First-principles data

Formula & System & Theory & Remark & Initial-state O 1s binding-energy shift (relative to its element's mean in the defect-free film) [eV] & Initial-state O 1s binding-energy shift (relative to the same atom without the defect) [eV] \\
\hline
a-InGaZnO4 & O atom (bonded to 1 In, 2 Ga and 1 Zn; 3.19 Å from the defect) at an O vacancy holding one H (charge -1; as H on metal; the missing O was bonded to 1 In, 1 Ga and 1 Zn; nearest metals In at 1.5 Å, Ga at 1.6 Å, Ga at 2.6 Å, Ga at 3.5 Å and Ga at 3.6 Å) & DFT-r2SCAN & not checked against measurements; a learned potential made the glass; the structure isn't a minimum in HSE06; metals trap two of the electrons, and in HSE06 such forms are almost never as stable as charge +1; without the cell's charged background, about 0.2 eV higher per unit of positive charge; with the core hole its sign may differ & -0.37 & -0.32 \\